Computed values

- diamond cubic silicon (Fd-3m), Bi–Te defect pair (BiSi–TeSi), net spin 0 μB at charge +1 and 1 μB at charge 0: DFT-HSE06 (remark: it has rearranged away from the named sites; depends on the cell's size) mass-weighted atomic displacement between the relaxed +1 and 0 charge states 0.77 amu^½ Å, peak atomic displacement for the +1/0 charge-state pair 0.05 angstrom
- bixbyite In2O3 (Ia-3), Au on In's site, on the In site with 6 O neighbours at a mean 2.19 Å, net spin 1 μB at charge +1 and 0 μB at charge 0, in a metastable form at charge +1: DD-r²SCAN (remark: one charge is never the lowest (negative U)) mass-weighted atomic displacement between the relaxed +1 and 0 charge states 2.84 amu^½ Å, peak atomic displacement for the +1/0 charge-state pair 0.27 angstrom
- 4H-silicon carbide, S–H defect pair (S_C–H_i), on the quasi-cubic site of C, net spin 0 μB at charge +3 and 1 μB at charge +2: HISS (remark: it has rearranged away from the named sites; one charge is never the lowest (negative U); the pair isn't bound at some charges) mass-weighted atomic displacement between the relaxed +3 and +2 charge states 1.76 amu^½ Å, peak atomic displacement for the +3/+2 charge-state pair 1.04 angstrom
- zinc-blende gallium arsenide, As interstitial (As_i), net spin 0 μB at charge +1 and 1 μB at charge 0, in a metastable form at charge +1: DFT-r2SCAN mass-weighted atomic displacement between the relaxed +1 and 0 charge states 2.55 amu^½ Å, peak atomic displacement for the +1/0 charge-state pair 0.14 angstrom
- rutile TiO2 (P42/mnm), Tc on Ti's site, net spin 3 μB at charge 0 and 2 μB at charge -1: DFT-HSE06 (remark: depends on the cell's size) mass-weighted atomic displacement between the relaxed 0 and -1 charge states 2.31 amu^½ Å, peak atomic displacement for the 0/-1 charge-state pair 0.16 angstrom
- magnesium oxide (Fm-3m), C-on-O substitution (CO), net spin 0 μB at charge +4 and 1 μB at charge +3: DFT-r2SCAN (remark: it has rearranged away from the named sites; one charge is never the lowest (negative U); an unsure charge correction) mass-weighted atomic displacement between the relaxed +4 and +3 charge states 4.15 amu^½ Å, peak atomic displacement for the +4/+3 charge-state pair 0.52 angstrom
- beta-silicon nitride, Hf–vacancy defect pair (HfSi–VN), on the N site with 3 Si neighbours at a mean 1.73 Å, net spin 1 μB at charge 0 and 0 μB at charge -1: DD-r²SCAN mass-weighted atomic displacement between the relaxed 0 and -1 charge states 1.65 amu^½ Å, peak atomic displacement for the 0/-1 charge-state pair 0.11 angstrom
- O vacancy near the interface of SiO2-on-Si(001) (structure model 3), 4.2 Å into the amorphous SiO2 from interface 1, at a site bonded to 2 Si: DFT-HSE06 (remark: one site in one model; one charge is only metastable; this method missed its lab check; includes rebonding) ΔQ between the relaxed geometries of charge states +1 and 0 10.8 amu^½ Å
- H interstitial near the HfO2/GaAs(110) interface, 1.7 Å into the amorphous HfO2 from interface 2, the lower (110) face of GaAs against HfO2, bonded to 1 O at charge +1, bonded to 1 Ga + 1 Hf at charge -1: DFT-HSE06 (remark: one site in one model; its depth differs with its charge; this method missed its lab check; includes rebonding) ΔQ between the relaxed geometries of charge states +1 and -1 8.6 amu^½ Å
- alpha-quartz silica, C–Ge defect pair (CSi–GeSi), net spin 1 μB at charge -1 and 0 μB at charge -2: DD-r²SCAN (remark: one charge is never the lowest (negative U); the same atoms are lower as another defect) mass-weighted atomic displacement between the relaxed -1 and -2 charge states 5.12 amu^½ Å, peak atomic displacement for the -1/-2 charge-state pair 0.53 angstrom
- monoclinic HfO2 (P21/c), Sc on Hf's site next to a vacancy of O, on the O site with 3 Hf neighbours at a mean 2.08 Å, net spin 1 μB at charge 0 and 0 μB at charge -1, in a metastable form at charge -1: DD-r²SCAN mass-weighted atomic displacement between the relaxed 0 and -1 charge states 2.68 amu^½ Å, peak atomic displacement for the 0/-1 charge-state pair 0.16 angstrom
- β-gallium oxide (C2/m), Ca–vacancy defect pair (CaGa–VO), on the Ga site with 4 O neighbours at a mean 1.84 Å and the O site with 3 Ga neighbours at a mean 1.91 Å, net spin 1 μB at charge +2 and 0 μB at charge +1, in a metastable form at charge +1: DFT-HSE06 mass-weighted atomic displacement between the relaxed +2 and +1 charge states 2.74 amu^½ Å, peak atomic displacement for the +2/+1 charge-state pair 0.20 angstrom
- extra hydrogen atom in an interstitial position near the boundary between SiO2 (amorphous) and MoS2 (monolayer), 7.7 Å into the amorphous SiO2 from interface 2, bonded to 1 O at charge +1, bonded to 1 Si at charge -1: HSE06+D3(BJ) (remark: one site in one model; a metastable level; this method missed its lab check; includes rebonding) ΔQ between the relaxed geometries of charge states 0 and -1 7.9 amu^½ Å
- germanium-I, As–Bi defect pair (AsGe–BiGe), net spin 1 μB at charge +1 and 0 μB at charge 0: DD-r²SCAN (remark: one charge is never the lowest (negative U); it has rearranged away from the named sites) mass-weighted atomic displacement between the relaxed +1 and 0 charge states 9.76 amu^½ Å, peak atomic displacement for the +1/0 charge-state pair 0.88 angstrom
- extra oxygen atom in an interstitial position near the boundary between HfO2 (amorphous) and WS2 (monolayer), 3.7 Å into the amorphous HfO2 from interface 2, bonded to 2 Hf at charge 0, bonded to 4 Hf at charge -2: HSE06+D3(BJ) (remark: one site in one model; a metastable level; the defect moves or rebonds away from this site; its depth differs with its charge; this method missed its lab check; includes rebonding) ΔQ between the relaxed geometries of charge states 0 and -1 22.7 amu^½ Å
- wurtzite gallium nitride, In–Zn defect pair (InGa–ZnGa), net spin 1 μB at charge 0 and 0 μB at charge -1: HISS mass-weighted atomic displacement between the relaxed 0 and -1 charge states 2.36 amu^½ Å, peak atomic displacement for the 0/-1 charge-state pair 0.22 angstrom
- zircon (ZrSiO4), O vacancy (VO), net spin 1 μB at charge -1 and 0 μB at charge -2, in a metastable form at charge -1: DD-r²SCAN (remark: the spin is unsure; a lower electronic state was found) mass-weighted atomic displacement between the relaxed -1 and -2 charge states 2.71 amu^½ Å, peak atomic displacement for the -1/-2 charge-state pair 0.25 angstrom
- O_N defect near the Al2O3-on-GaN(0001) interface, 1.1 Å into the GaN from interface 2, the N face, (000-1), of GaN against Al2O3, at a site bonded to 1 Al + 3 Ga: DFT-HSE06 (remark: one site in one model; one charge is only metastable; this method missed its lab check; includes rebonding) ΔQ between the relaxed geometries of charge states +1 and -1 6.3 amu^½ Å
- monoclinic zirconia, Tc-on-Zr substitution (TcZr), net spin 1 μB at charge -2 and 2 μB at charge -3: DFT-HSE06 (remark: the spin is unsure; one charge is never the lowest (negative U)) mass-weighted atomic displacement between the relaxed -2 and -3 charge states 9.53 amu^½ Å, peak atomic displacement for the -2/-3 charge-state pair 0.90 angstrom
- ordered Hf0.5Zr0.5O2 (Pc), Mg–vacancy defect pair (MgHf–VO), on the O site with 2 Hf + 1 Zr neighbours at a mean 2.11 Å, net spin 0 μB at charge +2 and 1 μB at charge +1: DFT-HSE06 (remark: one charge is never the lowest (negative U)) mass-weighted atomic displacement between the relaxed +2 and +1 charge states 6.23 amu^½ Å, peak atomic displacement for the +2/+1 charge-state pair 0.83 angstrom
- interstitial O near the interface of amorphous HfO2 on amorphous InGaZnO4, 1.1 Å into the amorphous InGaZnO4 from interface 1, bonded to 1 Hf + 1 O + 1 Zn at charge +2, bonded to 2 In + 1 Zn at charge -2: DFT-HSE06 (remark: one site in one model; a metastable level; includes a wider rearrangement of the stack; the defect moves or rebonds away from this site; not converged with the cell's size; this method missed its lab check; includes rebonding) ΔQ between the relaxed geometries of charge states +2 and +1 20.5 amu^½ Å
- interstitial O near the interface of HfO2/SiO2 on Si(110), 1.1 Å into the amorphous HfO2 from interface 3, the second interface of SiO2 with HfO2, bonded to 3 Hf + 1 O at charge 0, bonded to 2 Hf at charge -2: DFT-HSE06 (remark: one site in one model; one charge is only metastable; this method missed its lab check; includes rebonding) ΔQ between the relaxed geometries of charge states 0 and -1 6.1 amu^½ Å
- zircon-type hafnium silicate, Si antisite on the Hf site (SiHf), net spin 2 μB at charge +2 and 1 μB at charge +1: DFT-HSE06 (remark: the same atoms are lower as another defect) mass-weighted atomic displacement between the relaxed +2 and +1 charge states 2.57 amu^½ Å, peak atomic displacement for the +2/+1 charge-state pair 0.16 angstrom
- As-vacancy defect near the interface of pseudomorphically strained In0.5Ga0.5As on InP(001), 9.6 Å into the In0.5Ga0.5As from interface 2, at a site bonded to 2 Ga + 2 In: DFT-HSE06 (remark: one site in one model; one charge is only metastable; not converged with the cell's size; this method missed its lab check; includes rebonding) ΔQ between the relaxed geometries of charge states +1 and -1 12.1 amu^½ Å